Calculated properties

initially unpassivated platinum (111) surface with oxygen adsorbed to an areal density of 11.2 atoms/nm², cell area 0.80 nm²
functional: r2SCAN+rVV10
remark: a rebuilt layer, which a real surface needn't reach; from a provisional projection; r2SCAN+rVV10's magnetism here may be an artefact
ICOHP_avg before modification (unbroken backbonds to Pt neighbors, lifted surface Pt coordinated to 4 added O): -1.17 eV
mean ICOHP of unbroken backbonds to Pt after surface modification (lifted surface Pt bound to 4 of the added O atoms): -0.12 eV